Computed values

ordered Cd₀.₂₅Zn₀.₇₅WO₄ in No. 3, -1% biaxial strain in the (100) plane by HISS -> calculated electronic band gap 5.1 eV
BAl2N3 in Cmc21 by GW (G₀W₀@r2SCAN) -> calculated direct gap Eg,dir 6.537 eV